{"compound": "monoclinic hafnium dioxide", "system": "(In_{Hf} + Hᵢ) complex, charge +1, spin 1/2, about C1 symmetry, nucleus: Hf with 7 O at 2.07 to 2.20 Å, 2.07 Å from the atom with the most spin", "method": "HSE", "remark": "the isotropic part lacks core polarization", "A_iso(¹⁷⁷Hf) [MHz]": -22.5, "axial part (A∥ − A_iso)/2 of the ¹⁷⁷Hf hyperfine tensor [MHz]": 0.74}